Calculated properties

Crystal; Symmetry; Theory; Result
FeAl(BO3)2; R-3; r2SCAN+U; Weiss temperature θW -10 K
CaMoON2; P1; r2SCAN; bulk modulus B 127 GPa
C20H12N2O2; P-1; r2SCAN+rVV10; "electron occupation of the 2p subshell per nitrogen atom 3.5; N 2p-band center vs. VBM (occupied states) -6.56 eV"
C15H12Br2N2; P-1; r2SCAN+rVV10; "hull distance 298 meV per atom; cohesive energy 5.01 eV per atom; volumetric mass density 1.91 g cm⁻³"